formula & space group & theory & remark & B/G & longitudinal sound velocity [km/s] & shear-wave speed c_s [km/s] & mean sound speed [km/s] & Debye temperature θ_D [K] & amorphous limit of the lattice thermal conductivity [W/m-K] \\
\hline
Nb4Al2C & Fd-3m & r2SCAN & metallic, and in good metals electrons carry most of the heat & 1.93 & 7.00 & 3.88 & 4.32 & 517 & 1.3 \\
BaSrMg2Sn2 & P-3m1 & r2SCAN & metallic, and in good metals electrons carry most of the heat & 1.38 & 3.65 & 2.22 & 2.45 & 229 & 0.44 \\
CrV3S8 & P-6m2 & r2SCAN+rVV10 & metallic, and in good metals electrons carry most of the heat & 1.64 & 4.91 & 2.84 & 3.16 & 364 & 0.88 \\
Y4Ni2In5 & P2/m & r2SCAN & metallic, and in good metals electrons carry most of the heat & 2.01 & 4.11 & 2.25 & 2.50 & 261 & 0.59 \\